First-principles data

HSE06 run on MgCd2ZnTe3S in Cm, No. 8 finished: energy of mixing from MgCd2ZnTe4 and MgCd2ZnS4 in the P-42m structure = 31.43 meV/atom